- sodium zinc antimonide [#129], Na_i^0, (001) biaxial strain ε = -1.5%, 24-atom cell, relative to the pure elements: PET-OMAD-S (machine-learned potential) defect formation energy 0.90 eV
- Mg5PdAl [#123], Vac_Al^0, 56-atom supercell, referenced to the pure elements: r2SCAN (remark: doubtful) defect formation energy 0.94 eV
- ordered ZrBr1.5Cl1.5 [#189], Vac_Zr^0, 24-atom supercell, referenced to the pure elements: BEEF-vdW (remark: doubtful: it includes the strain energy of another functional's geometry) defect formation energy 0.97 eV
- In4Ga3BP8 [P2], neutral In vacancy (site 2 of 4), 32-atom cell, from the pure elements: r2SCAN defect formation energy 4.13 eV
- ScPdAuZn [F-43m], neutral Au-on-Pd antisite, 32-atom cell, from the pure elements: r2SCAN+SOC defect formation energy 0.29 eV
- ordered Cd0.5Hg0.5Te [#152], Vac_Te^0, 36-atom supercell, referenced to the pure elements: HSE06 (remark: doubtful: it includes the strain energy of another functional's geometry) defect formation energy 1.24 eV
- Al2NP [Pmn21], neutral H interstitial, 32-atom cell, from the pure elements: r2SCAN defect formation energy 0.56 eV
- K2PtTe2 [#12], Vac_Pt^0, 35-atom supercell, referenced to the pure elements: SevenNet-0 (machine-learned potential) defect formation energy 0.93 eV